{"compound": "α-quartz SiO2", "space_group": "P3221", "system": "P on Si's site next to Sn on Si's site, charge 0, spin 1/2, about C1 symmetry, nucleus: O with 1 P at 1.49 Å and 1 Sn at 2.17 Å, 2.17 Å from the atom with the most spin", "method": "HSE06", "¹⁷O principal hyperfine coupling constant (smallest in magnitude) [MHz]": -128, "oxygen-17 hyperfine interaction tensor eigenvalue with the middle absolute value [MHz]": -128, "principal component of A(¹⁷O) with the largest absolute value [MHz]": -185, "core-polarization contribution to the ¹⁷O isotropic hyperfine coupling constant [MHz]": 13.9}